| Crystal | Case | Method | Remark | E_ads of the molecule (negative = bound) [eV] |
|---|---|---|---|---|
| clean TiN(100) surface | TiBr4 adsorbed on a full inhibitor layer of butanethiol (bound by BuSH → C4H9S* + ½ H2; 5.6 per nm²), less one molecule per cell,, 1.78 nm² supercell | optB88-vdW//r²SCAN+rVV10 | not checked against measurements; the reference layer relaxed to a lower form | -0.61 |
| non-crystalline HfO₂ with 6.7 surface OH groups per square nanometer | trichloro(cyclopentadienyl)hafnium adsorbed on a full inhibitor layer of butanethiol (bound by BuSH + OH* → C4H9S* + H2O; 3.3 per nm²), 1.19 nm² supercell | optB88-vdW//r²SCAN+rVV10 | not checked against measurements; includes a rearrangement of the surface; one patch of a glass that a learned potential made | -1.45 |
| clean Ru(0001) surface | bis(ethylcyclopentadienyl)ruthenium adsorbed on a full inhibitor layer of (tert-butyl)(dimethylamino)dimethylsilane (bound by SiMe2(tBu)(NMe2) → SiC8H20N* + ½ H2; 1.9 per nm²), 1.57 nm² supercell | r²SCAN+rVV10 | not checked against measurements | -0.86 |
| amorphous SiO2 with 4.1 OH per nm², carrying the product of O-H* + CoCp(CO)2 → O-Co(CO)2* + CpH | H2 adsorbed, 1.45 nm² cell | ωB97M-V//r²SCAN+rVV10 | not checked against measurements; one patch of a glass that a learned potential made; the precursor's own reaction is doubtful; the slab has a lower form | -0.04 |
| amorphous Al2O3 with 7.2 OH per nm² | Mo(CO)6 adsorbed on a full inhibitor layer of octylphosphonic acid (bound by OctPO3H2 → OctPO3H2*; 4.5 per nm²), less one molecule per cell,, 1.11 nm² cell | ωB97M-V//r²SCAN+rVV10 | not checked against measurements; one patch of a glass that a learned potential made; the reference layer relaxed to a lower form; the slab has a lower form | -0.69 |
| Si(100)-(2×1), with one OH and one H on each dimer, and every OH on the same side of the row | MoCl5 adsorbed on a full inhibitor layer of (dimethylamino)trimethylsilane (bound by SiMe3(NMe2) + H* → SiC3H9* + C2H7N; 3.4 per nm²), less one molecule per cell,, 1.18 nm² cell | rev-vdW-DF2//r²SCAN+rVV10 | not checked against measurements; an electron may have moved between the precursor and the surface | -1.04 |
| clean W(110) surface | bis(diethylamino)silane adsorbed on a full inhibitor layer of butanethiol (bound by BuSH → C4H9S* + ½ H2; 6.1 per nm²), less one molecule per cell,, 1.48 nm² supercell | optB88-vdW//r²SCAN+rVV10 | not checked against measurements; the reference layer relaxed to a lower form | -0.86 |
| clean Cu(111) surface | dicarbonyl(cyclopentadienyl)cobalt adsorbed on a full inhibitor layer of acetylacetone (enol) (bound by Hacac → C5H7O2* + ½ H2; 2.7 per nm²), less one molecule per cell,, 1.48 nm² supercell | r²SCAN+rVV10 | not checked against measurements; the inhibitors move aside, over an unknown barrier | -1.25 |
| distorted cubic TaN(100), bare | pyridine adsorbed, 1.54 nm² supercell | optB88-vdW//r²SCAN+rVV10 | not checked against measurements; a structure isn't fully relaxed; its electronic state is in doubt; the ideal slab's distortion is peculiar to this cell | -2.27 |
| Cl-covered Si₀.₅Ge₀.₅(100)-(2×1) in which both atoms of every dimer carry one Cl each | PH3 adsorbed, 1.22 nm² supercell | ωB97M-V//r²SCAN+rVV10 | not checked against measurements; one random arrangement of the alloy | -0.17 |
| clean Mo(110) surface | MoCl5 adsorbed on a full inhibitor layer of butyltrihydroxysilane (bound by Si(nBu)(OH)3 → SiC4H11O3* + ½ H2; 5.2 per nm²), less one molecule per cell,, 1.54 nm² supercell | optB88-vdW//r²SCAN+rVV10 | not checked against measurements; includes a rearrangement of the surface; the adsorbed precursor is ionized, so this holds only at about one per cell; the reference layer relaxed to a lower form | -1.74 |